* PtSSe (P2_1/m, no. 11): rev-vdW-DF2 density of states within about 0.2 eV of the Fermi level 0.170 states/eV per atom
* RuCuAl4 (R-3m), (11-20) surface, 4.1 Å film: GGA-PBE density of states within about 0.2 eV of the Fermi level 0.774 states/eV per atom
* P2Zr(010) surface (Pnma, no. 62), 7.0 Å slab: GGA-PBE (remark: doubtful) density of states within about 0.2 eV of the Fermi level 0.248 states/eV per atom
* Ru2PtNi2Al5 (P4/mmm), (110) surface, 8.5 Å film: GGA-PBEsol density of states within about 0.2 eV of the Fermi level 0.535 states/eV per atom
* Sb2SrZn2 (P-3m1, no. 164): r2SCAN+D4 (remark: doubtful) density of states within about 0.2 eV of the Fermi level 0.018 states/eV per atom
* CuLi2O2 (Immm, no. 71): GGA-PBE density of states within about 0.2 eV of the Fermi level 0.619 states/eV per atom
* body-centered cubic W(111) surface, 22.8 Å slab: rVV10 density of states within about 0.2 eV of the Fermi level 0.433 states/eV per atom
* ordered TaS0.5Se1.5 (Pm, no. 6), two-dimensional structure, layer count 2: PBE+D3(BJ) density of states within about 0.2 eV of the Fermi level 0.713 states/eV per atom
* Co3Fe(111) surface (Pm-3m, no. 221), 6.0 Å slab: LDA density of states within about 0.2 eV of the Fermi level 1.060 states/eV per atom, spin polarisation near the Fermi level -59.94 %, largest spin moment on one atom 2.635 μB
* Au2InSnSb2 (R3m), (11-20) surface, 4.8 Å film: GGA-PBE (remark: doubtful) density of states within about 0.2 eV of the Fermi level 0.539 states/eV per atom
* NbW2 (I4/mmm, no. 139): GGA-PBEsol density of states within about 0.2 eV of the Fermi level 0.396 states/eV per atom, mean Fermi velocity 8.076 10⁵ m/s
* PbPdRuZn(110) surface (P4mm, no. 99), 11.4 Å slab: GGA-PBEsol density of states within about 0.2 eV of the Fermi level 0.603 states/eV per atom
* Ga(010) surface (Cmce, no. 64), 3.9 Å slab: GGA-PBE (remark: doubtful) density of states within about 0.2 eV of the Fermi level 0.370 states/eV per atom
* α-BW(110) surface, 5.6 Å slab: r²SCAN density of states within about 0.2 eV of the Fermi level 0.435 states/eV per atom
* AlNbRu2(110) surface (P4/mmm, no. 123), 8.8 Å slab: GGA-PBE density of states within about 0.2 eV of the Fermi level 0.570 states/eV per atom
* Ge2LaNi2(100) surface (I4/mmm, no. 139), 6.2 Å slab: LDA (remark: doubtful) density of states within about 0.2 eV of the Fermi level 0.725 states/eV per atom